At the r2SCAN-L level, La2Ni3Si (P-6m2) shows a formation energy per atom of -0.53 eV per atom. At the LDA level, ZrRuCoSi2 (I-4m2) shows a volume of 14.0 Å³/atom. According to HSE, Al5P3As2 (R3m) has a calculated band gap of 1.93 eV. At the HSE level, RbNaAg4Au2S4 (C2/m) shows a density of 5.022 g/cc, an average nearest-neighbor distance of 2.544 Å, a unit-cell parameter a of 15.87 Å, a b of 5.727 Å, a unit-cell edge length c of 10.74 Å and a conventional unit-cell parameter β of 134.0 °. At the GGA-PBEsol level, CaZnSi3 (I4mm) shows a formation energy per atom of -0.19 eV per atom. According to r2SCAN+D3(BJ), silicon phosphide (SiP) (P63mc) (remark: doubtful) has an average nearest-neighbor distance of 2.321 Å and a minimum nearest-neighbour distance for Si of 2.321 Å. Measurements on TiO2 (I41/amd) find a band gap of 3.2 eV (anatase, bulk). According to HSE, anatase titanium dioxide (I41/amd) has a calculated band gap of 3.63 eV. At the RS-DDH level, AuIrS2 (R-3m) (under uniaxial strain of +1% in the [0001] direction) shows a calculated direct gap E_g,dir of 2.055 eV. At the r²SCAN level, LaAuCu4 (F-43m) shows an electron-phonon coupling constant λ of 0.306 and an electron mean free path λ (300 K) of 7.599 nm. At the Stillinger-Weber (force field) level, CdZn3Te4 (P-4m2) shows a lowest zone-center optical phonon frequency (negative if imaginary) of 48.48 1/cm. At the r²SCAN level, Sc3Pd2Mg3Si (P-62m) (remark: doubtful) shows an average DOS within approximately ±0.2 eV of the Fermi level of 0.596 states/eV per atom. At the r²SCAN level, B2 CoFe (Pm-3m) (-2% biaxial strain in the (111) plane) shows a lowest zone-center optical phonon frequency (negative if imaginary) of 276.6 1/cm.